Crystal & Space group & Theory & E_f [eV/atom] \\
\hline
CrAuAl2 & P4/mmm & r2SCAN & -0.2 \\
Sn2O4Se & Imm2 & r2SCAN+rVV10 & -1.6 \\
Cu2MoO5 & C2/c & r2SCAN & -1.3 \\
CdTh5Te4 & P4/mmm & r2SCAN+rVV10 & -1.0 \\